Simulation summary

Formula; Space group; Case; Theory; Remark; Result
rhombohedral CaMg2Co9; R-3m, no. 166; neutral Mg antisite on the Co site (site 2 of 3), 36-atom supercell; PBEsol; -; "DOS near EF (about ±0.4 eV) 1.149 states/eV per atom; spin polarization near the Fermi level -62.02 %; total magnetization of the cell 36.75 μB; maximum atom-resolved spin moment 1.637 μB"
orthorhombic V15Co; Cmmm, no. 65; neutral vanadium vacancy defect (site 3 of 7), 32-atom supercell; r²SCAN+rVV10; -; DOS near EF (about ±0.4 eV) 1.309 states/eV per atom
A15 Mo3Si; Pm-3n; Au substituting for Mo, 1 in 24; PBEsol; -; DOS near EF (about ±0.4 eV) 0.532 states/eV per atom
tetragonal ZrPt5Zn4; P4/mmm, no. 123; neutral Pt self-interstitial, 40-atom supercell; r²SCAN+rVV10+SOC; -; DOS near EF (about ±0.4 eV) 0.345 states/eV per atom
D03 Fe3Ga; -; Si substituting for Fe (next to 8 Fe), dopant: Si, 16.7%; r2SCAN; -; "DOS near EF (about ±0.4 eV) 0.820 states/eV per atom; spin polarization near the Fermi level -46.20 %; total magnetization of the cell 9.925 μB; maximum atom-resolved spin moment 2.650 μB"
trigonal Y3NiIn3Si2; P31m, no. 157; neutral Y self-interstitial, 27-atom supercell; HSE06; -; DOS near EF (about ±0.4 eV) 0.398 states/eV per atom
Ta5Si3; Fmmm; Pt substituting for Ta (site 1 of 3), 1 in 20; optPBE-vdW; -; DOS near EF (about ±0.4 eV) 0.415 states/eV per atom
monoclinic Ti2VC2; C2/m, no. 12; -; r2SCAN; -; DOS near EF (about ±0.4 eV) 0.538 states/eV per atom
trigonal Hf6N2O; P-31m, no. 162; neutral Hf vacancy defect, 27-atom supercell; r2SCAN; -; DOS near EF (about ±0.4 eV) 0.574 states/eV per atom
tetragonal ScGeO; P4/nmm, no. 129; Se substituting for O, 1 in every 8 substituted; HSE06; -; DOS near EF (about ±0.4 eV) 0.181 states/eV per atom
FeCo6P4; P-6m2; Ni substituting for Co (4-fold site), 1 in 18; r2SCAN; "not the ground state; doubtful: the cells may be in different spin or electronic states, so their differences needn't come from the stated change"; "DOS near EF (about ±0.4 eV) 0.579 states/eV per atom; spin polarization near the Fermi level -35.48 %; total magnetization of the cell 10.69 μB; maximum atom-resolved spin moment 3.074 μB"
cubic BaPt4In; F-43m, no. 216; neutral Pt vacancy defect, 24-atom supercell; PBEsol; -; DOS near EF (about ±0.4 eV) 0.426 states/eV per atom